First-principles data

chalcopyrite ZnSiAs2, As 3d5/2 photoelectron line by HSE06 hybrid DFT => E_B referred to the valence-band maximum (VBM) 40.18 eV
Ni5Sr6O15 (space group R32, no. 155), evaluated at temperature T = 300 K by r2SCAN+U => ω at 50% κ_ph accumulation (100 nm grains) 60 cm-1, ω at 90% κ_ph accumulation (100 nm grains) 316 cm-1